{"formula": "PbSb₄Te₇", "sg": "#164", "xc": "LDA", "formation enthalpy [eV/atom]": -0.16}
{"formula": "Ca2TiSnO6", "sg": "Amm2", "xc": "GGA-PBEsol", "remark": "doubtful: it includes the strain energy of another functional's geometry", "formation enthalpy [eV/atom]": -2.66}
{"formula": "TiNbMo₂", "sg": "#225", "xc": "MACE-MPA-0 (machine-learned potential)", "formation enthalpy [eV/atom]": -0.10}
{"formula": "Pb2TiZrO6", "sg": "P4mm", "xc": "GGA-PBEsol", "formation enthalpy [eV/atom]": -2.48}
{"formula": "SnGe11", "sg": "P3m1", "xc": "GGA-PBEsol", "formation enthalpy [eV/atom]": 0.04}
{"formula": "CaSrPb₂O₆", "sg": "#123", "xc": "SCAN", "remark": "doubtful: it includes the strain energy of another functional's geometry", "formation enthalpy [eV/atom]": -1.74}
{"formula": "Pb₄SiGe₅", "sg": "#44", "xc": "r²SCAN", "formation enthalpy [eV/atom]": 0.24}
{"formula": "IrRu₃Si₄", "sg": "#6", "xc": "GGA-PBEsol", "formation enthalpy [eV/atom]": -0.66}
{"formula": "Pt₄NiSi₅", "sg": "#156", "xc": "GGA-PBE", "formation enthalpy [eV/atom]": -0.49}
{"formula": "Ge₃Si", "sg": "#160", "xc": "GGA-PBE", "formation enthalpy [eV/atom]": 0.02}
{"formula": "ZrHfO₄", "sg": "#119", "xc": "GGA-PBEsol", "formation enthalpy [eV/atom]": -3.58}
{"formula": "TiAg₃", "sg": "#221", "xc": "r²SCAN", "remark": "doubtful: it includes the strain energy of another functional's geometry", "formation enthalpy [eV/atom]": 0.20}
{"formula": "WRe₃", "sg": "#51", "xc": "PET-OMAD-S (machine-learned potential)", "formation enthalpy [eV/atom]": 0.22}
{"formula": "TaNbC", "sg": "P3m1", "case": "P3m1 order with 40% unlike pairs", "xc": "MACE-MPA-0 (machine-learned potential)", "formation enthalpy [eV/atom]": -0.58}
{"formula": "Ga₃PAs₂", "sg": "#156", "xc": "WC", "formation enthalpy [eV/atom]": -0.33}
{"formula": "Ti₄FeIr₂Ni", "sg": "#166", "xc": "GGA-PBE", "remark": "doubtful: it includes the strain energy of another functional's geometry", "formation enthalpy [eV/atom]": -0.63}
{"formula": "CoNi₂Cu", "sg": "#12", "xc": "GGA-PBEsol", "formation enthalpy [eV/atom]": 0.05}
{"formula": "TaNbCr₂Al₂C₂", "sg": "#156", "xc": "GGA-PBE", "remark": "doubtful: it includes the strain energy of another functional's geometry", "formation enthalpy [eV/atom]": -0.32}
{"formula": "K₂MoCl₆", "sg": "#225", "xc": "SevenNet-l3i5 (machine-learned potential)", "formation enthalpy [eV/atom]": -1.45, "experiment": "formation enthalpy = -1464 kJ/mol"}
{"formula": "Mg₃ZnS₄", "sg": "#221", "xc": "LDA", "formation enthalpy [eV/atom]": -1.35}
{"formula": "V₃CdN", "sg": "#221", "xc": "SevenNet-0 (machine-learned potential)", "formation enthalpy [eV/atom]": -0.45}
{"formula": "HfNbO₄", "sg": "#4", "xc": "GGA-PBEsol", "formation enthalpy [eV/atom]": -3.08}
{"formula": "NbSiC₂", "sg": "#156", "xc": "GGA-PBE", "remark": "doubtful: it includes the strain energy of another functional's geometry", "formation enthalpy [eV/atom]": 0.01}
{"formula": "K₂PdAgF₆", "sg": "#225", "xc": "GGA-PBEsol", "formation enthalpy [eV/atom]": -1.86}
{"formula": "Al2TeS", "sg": "Fmmm", "xc": "PET-MAD-S 1.6 (machine-learned potential)", "formation enthalpy [eV/atom]": -0.40}
{"formula": "Ta2O5", "sg": "Pmmn", "xc": "LDA", "formation enthalpy [eV/atom]": -3.16, "experiment": "Ta2O5 (phase not stated): formation enthalpy = -2031.8 kJ/mol"}
{"formula": "MoGeSi", "sg": "I4mm", "xc": "GGA-PBEsol", "formation enthalpy [eV/atom]": -0.40}
{"formula": "MoV₃O₈", "sg": "#12", "xc": "GGA-PBEsol", "formation enthalpy [eV/atom]": -2.33}
{"formula": "Pb₂CGe", "sg": "#31", "xc": "MACE-MPA-0 (machine-learned potential)", "formation enthalpy [eV/atom]": 0.89}
{"formula": "Ge₃Hf₃N₈", "sg": "#9", "xc": "SevenNet-0 (machine-learned potential)", "formation enthalpy [eV/atom]": -0.79}
{"formula": "VNbSe₄", "sg": "#187", "xc": "LDA", "remark": "doubtful: it includes the strain energy of another functional's geometry", "formation enthalpy [eV/atom]": -0.80}
{"formula": "CsCl-type CaPd", "sg": "Pm-3m", "xc": "GGA-PBE", "formation enthalpy [eV/atom]": -0.66}